Simulation summary

compound; space group; case; functional; remark; total effective activation energy Q_a for diffusion parallel to the a axis by the Ru antisite/vacancy defect pair at 300 °C, sum of formation and migration terms [eV]; total effective activation energy Q_a for diffusion parallel to the a axis by the Si antisite/vacancy defect pair at 300 °C, sum of formation and migration terms [eV]; Q_2V,eff (∥ a, 300 °C), E_f,2V + E_m,2V [eV]; apparent activation energy of a-axis diffusion by the Ru interstitial mechanism at 300 °C, including defect formation and migration [eV]; apparent activation energy of a-axis diffusion by the Si interstitial mechanism at 300 °C, including defect formation and migration [eV]
Ru2Si; Pnma; 0.2 at.% excess Si; RPBE + dilute-defect thermodynamics; "the same calculation in r2SCAN missed its lab check on diffusion in compounds; a lower path may exist"; 8.12; 2.18; 5.49; 4.82; 3.07